Nb₄ReMo [No. 65], at 3 gigapascals
functional: PBEsol
average DOS within approximately ±0.2 eV of the Fermi level: 0.553 states/eV per atom

C26H16S2 [P2/c]
functional: SevenNet-0+D3(BJ) (machine-learned potential)
remark: doubtful: it relaxed to a cell whose proportions differ from the given one's by over 8%
formation energy: 0.0 eV atom⁻¹

Mn2Mo3Pt2Ni3 [P4/mmm], -1% biaxial strain in the (110) plane
functional: PBEsol
remark: doubtful: a reported test of magnetic order or of stability may not show what is said of it
total magnetic moment per atom: 0.8 Bohr magnetons per atom

ordered AlP₀.₅As₀.₅ [No. 31]
functional: PBEsol+D3(BJ)
remark: doubtful: it includes the strain energy of another functional's geometry
formation energy: -0.4 eV atom⁻¹

ordered BaS₀.₂₅Se₀.₇₅ [No. 65]
functional: HSE06
mean atomic volume: 36 A^3/atom

FePdAs [No. 129]
functional: rVV10
lowest zone-center optical phonon frequency (negative if imaginary): 71.14 cm-1

CaCu6Si2 [P4/mmm]
functional: HSE06
remark: without LO-TO splitting
highest Γ-point phonon frequency: 390 cm-1

NbCo3NiAg [Cc]
functional: PBEsol+DMFT
theoretical band gap: 0.0 eV